First-principles data

- 2H-MoS2, iron dopant on a molybdenum site: DD-RSH-CAM nearest-neighbor Fe-S distance (charge state 0) 2.41 Å, off-center displacement of Fe (charge state 0) 0.02 Å, nearest-neighbor Fe-S distance (charge state -1) 2.41 Å, off-center displacement of Fe (charge state -1) 0.04 Å, nearest-neighbor Fe-S distance (charge state -2) 2.39 Å, off-center displacement of Fe (charge state -2) 0.01 Å
- Fe_W–V_S complex in free-standing monolayer 2H-WS2: HSE06 (remark: such sites, shapes and spins missed their lab check) Fe–S bond length to the nearest neighbor (q = +1) 2.28 Å, Bader charge of the Fe atom in charge state +1 0.83 e, Fe–S bond length to the nearest neighbor (q = 0) 2.28 Å, Bader charge of the Fe atom in charge state 0 0.98 e, total spin moment, charge state -1 3 Bohr magnetons, Fe–S bond length to the nearest neighbor (q = -1) 2.28 Å